| crystal | case | functional | remark | result |
|---|---|---|---|---|
| amorphous Ga-Zn mixed oxide with a molar Ga-to-Zn ratio of 1:1 | O atom (bonded to 1 Ga and 2 Zn; 2.54 Å from the defect) at an O vacancy with one H 2.2 Å away (charge -1; as H on metal; the missing O was bonded to 2 Ga and 2 Zn; the metals nearest to the vacant site are Ga at 1.4 Å, Ga at 1.6 Å, Zn at 2.1 Å, Zn at 2.6 Å and Zn at 2.7 Å) | HSE06 on r²SCAN geometries | such values missed their lab check; a learned potential made the glass; metals trap two of the electrons | C_Q(¹⁷O) 5.37 MHz |
| reactant complex of the gas-phase abstraction Pt(MeCp)(CH3)3 + O → Pt(MeCp)(CH2)(CH3)2 + OH | triplet multiplicity | ωB97X-D3(BJ) | - | entropy difference ΔS vs. free reactants (298 K, 1 bar) -114.4 J/(mol K); Pt–O distance for the extra bond between the two reactants 1.98 Å; Mayer bond order of the additional Pt–O bond between the two reactants 0.76; Hirshfeld fragment charge (first reactant) 0.35 e; α minus β electron population on the first reactant's atoms 1.06 |